First-principles data

DFT-PBE run on ScAlO₃ (space group R3c), ε_[112̄0] = +2.4%, uniaxial finished: harmonic average of the effective mass of holes over crystal directions = 1.054 m₀, energy difference ΔE with respect to the unstrained lattice = 4.763 meV/atom, uniaxial stress (+ tensile, − compressive) = 6.590 GPa
DFT-PBEsol run on Al6N5As (space group Pm) finished: density ρ = 3.534 g/cm3, mean nearest-neighbour distance = 1.934 Å, cell length a = 5.651 Å, b-axis length = 3.185 Å, c-axis lattice parameter = 8.013 Å, β (conventional cell) = 90.33 deg